DFT results

| compound | space group | case | functional | remark | result | expt. |
|---|---|---|---|---|---|---|
| AsMnRh | P-62m, no. 189 | - | WC | doubtful: it includes the strain energy of another functional's geometry | E_f -0.26 eV/atom | - |
| Y166 (YMn6Sn6) | P6/mmm, no. 191 | - | r2SCAN meta-GGA | doubtful: the average over energy may be far from the value at the Fermi level itself, and can even change the other way | near-Fermi-level density of states (DOS, window half-width ≈ 0.4 eV) 0.556 states/eV per atom; spin polarisation near the Fermi level -15.99 % | - |
| spinel iron chromite | - | -2% equibiaxial strain in (001) | DFT (PBEsol) | - | mass density 5.351 g/cm3; mean nearest-neighbour distance 1.942 Å; shortest Fe–neighbor distance in the first coordination shell 1.934 Å; distance from iron to the furthest atom in its first coordination sphere 1.934 Å; relative change in the (001) interplanar spacing 2.302 % | unstrained FeCr2O4 (Fd-3m): density 4.97 g/cm³ (293 K) |
| CoCu2Ni3Sn6 | P-3m1, no. 164 | - | SevenNet-l3i5 (machine-learned potential) | - | E_f -0.14 eV/atom | - |
| CrI6Ti | R3, no. 146 | - | DFT-LDA | - | cell volume per atom 31.6 Å³/atom | - |
| Bi2GeTe4 | I-4m2, no. 119 | - | DFT (PBEsol) | - | cell length a 6.134 Å; c-axis lattice parameter 12.05 Å; mass density 7.331 g/cm3; mean nearest-neighbour distance 3.002 Å | Bi2GeTe4 (hexagonal, R-3m): density 7.54 g/cm³ (experimental density) |
| CdMnSSe | R3m, no. 160 | -2% equibiaxial strain in (0001) | DFT (PBEsol) | - | magnetic moment 0.00 μ_B/atom | - |
| K6Se4Zn | P6_3mc, no. 186 | -1.5% equibiaxial strain in (0001) | DFT (PBE) | - | directionally averaged hole effective mass (harmonic mean) 1.186 m_0; strain energy 1.883 meV/atom; mean in-plane stress (negative in compression) -0.582 GPa | - |
| Ge2Ni3Zn3 | Pmm2, no. 25 | applied [001]–[010] shear of +1.12% | r2SCAN meta-GGA | - | calculated E_gap 0.00 eV | - |
| PdSi4Ti | F222, no. 22 | pressurized to 20 GPa | DFT (PBE) | - | near-Fermi-level density of states (DOS, window half-width ≈ 0.2 eV) 0.534 states/eV per atom | - |
| Cu2SeTe | P-6m2, no. 187 | under uniaxial strain of +1.6% in the [0001] direction | DFT (PBEsol) | - | calculated E_gap 0.00 eV | - |
| PdPtV6 | P4/mmm, no. 123 | - | WC | - | calculated E_gap 0.00 eV | - |
| AuAg3 | P-6m2 | - | EAM (force field) | - | cell volume per atom 17.0 Å³/atom | - |
| chalcopyrite silver indium selenide | - | - | DFT (PBEsol) | - | mass density 5.797 g/cm3; mean nearest-neighbour distance 2.606 Å; cell length a 6.060 Å; c-axis lattice parameter 11.88 Å; mean distance d_avg of the 4 nearest atoms from the Ag site 2.606 Å | density 5.81 g/cm³ (chalcopyrite, X-ray), a = 6.102, c = 11.69 Å (chalcopyrite, 298 K) |
| Pb6SnTe7 | R-3, no. 148 | - | HSE03 | - | calculated minimum direct energy gap 0.756 eV | - |
| GeSi3V2 | C2, no. 5 | - | DFT (PBEsol) | - | cell volume per atom 13.0 Å³/atom | - |